First-principles data

We ran HSE06 on r²SCAN+rVV10 geometries on Be and Zr co-doped wurtzite AlN (16.7% and 16.7% of cation sites, respectively) (zero stress, one Al32Be8Zr8N48 SQS supercell, best unconstrained minimum-energy path found for switching 48 f.u.) and found that its theoretical band gap E_g (at the transition state) is 3.22 eV.